Al₀.₇₃₃Mn₀.₂₆₇Sb in F-43m, random mixed crystal by r2SCAN+rVV10 -> formation energy -0.12 eV per atom
lead indium bromide (PbInBr₃) in P2₁/m by r2SCAN+rVV10 -> formation energy -0.89 eV per atom
Mo₀.₂₃₈Nb₀.₇₆₂Si₂ in P6₂22, random mixed crystal by r2SCAN meta-GGA -> formation energy -0.51 eV per atom
Zr₃Si₀.₅As₀.₅ in P4₂/n, random mixed crystal by r2SCAN meta-GGA -> formation energy -0.72 eV per atom
intermetallic BaSrZnGa in R3m by r2SCAN+rVV10 -> formation energy -0.34 eV per atom
Mn0.5Fe0.5CoP in Pnma, random alloy by r2SCAN meta-GGA -> formation energy -0.54 eV per atom
calcium germanide (Ca₅Ge₄) in C2/m by r2SCAN meta-GGA -> formation energy -0.72 eV per atom
RhS2 in Pa-3 by r2SCAN meta-GGA -> formation energy -0.48 eV per atom
copper iron selenide (CuFeSe₂) in P-42m by r2SCAN meta-GGA -> formation energy -0.36 eV per atom
LiBH₄·H₂O in P2₁/c by r2SCAN+rVV10 -> formation energy -0.62 eV per atom
Co0.75Ga0.25Pt3 in Pm-3m, random alloy by r2SCAN meta-GGA -> formation energy -0.20 eV per atom
TlMo₂O₂Cl₇ in Pmmn by r2SCAN+U+rVV10 -> formation energy -1.26 eV per atom
LaH₂I in R-3m by r2SCAN+rVV10 -> formation energy -1.12 eV per atom
intermetallic Sr₂Ga in I4/mmm by r2SCAN+rVV10 -> formation energy -0.31 eV per atom
Ba2RuIrGe2 in P-4m2 by r2SCAN+rVV10 -> formation energy -0.59 eV per atom
GdV₀.₅Cr₀.₅O₃ in Pnma, random mixed crystal by r2SCAN+U -> formation energy -3.20 eV per atom
cobalt rhodium sulfide (Co₈RhS₈) in Fm-3m by r2SCAN meta-GGA -> formation energy -0.48 eV per atom
Hg₀.₇₃₃V₀.₂₆₇Se in F-43m, random mixed crystal by r2SCAN+rVV10 -> formation energy -0.32 eV per atom
Ca6MoO8 in I4/mmm by r2SCAN+U -> formation energy -3.06 eV per atom
B-niobium pentoxide in C2/c by r2SCAN meta-GGA -> formation energy -2.89 eV per atom; vs experiment: Nb2O5 (phase not stated): formation enthalpy = -455.2 kcal/mol (298 K, combustion calorimetry)
Sn₀.₁₂₁Zr₀.₈₇₉Se₂ in P-3m1, random mixed crystal by r2SCAN+rVV10 -> formation energy -1.41 eV per atom
Cu₀.₂₅Ag₀.₇₅GaSe₂ in I-42d, random mixed crystal by r2SCAN meta-GGA -> formation energy -0.54 eV per atom
TlAsO₃ in R-3 by r2SCAN+rVV10 -> formation energy -1.29 eV per atom
Sr0.5Ba0.5Cu2Ga in R-3m, random alloy by r2SCAN meta-GGA -> formation energy -0.26 eV per atom
LaTi0.375Ga0.625O3 in Pnma, random alloy by r2SCAN+U -> formation energy -3.24 eV per atom
(Bi₀.₉₅₈₅Eu₀.₀₄₁₅)₂Te₃ in R-3m, random mixed crystal by r2SCAN+rVV10 -> formation energy -0.32 eV per atom
Pb₀.₂₃₃Sc₀.₇₆₇Se in Imm2, random mixed crystal by r2SCAN+rVV10 (remark: The cell didn't keep the structure that is given, since its atoms moved up to 3.8 Å from their sites and it was strained by 18%, so its values are those of a distorted form) -> formation energy -1.56 eV per atom
LaC in C2/m by r2SCAN+rVV10 -> formation energy -0.28 eV per atom
Ti₂Al₀.₇₅Sn₀.₂₅C in P6₃/mmc, random mixed crystal by r2SCAN meta-GGA -> formation energy -0.81 eV per atom
ZnSn0.75Si0.25As2 in I-42d, random alloy by r2SCAN+rVV10 -> formation energy -0.24 eV per atom
Mg(Ti₀.₂₅Cr₀.₇₅)₂O₄ in C2/m, random mixed crystal by r2SCAN+U -> formation energy -2.74 eV per atom
Ti6PdSb in Pm-3 by r2SCAN meta-GGA -> formation energy -0.39 eV per atom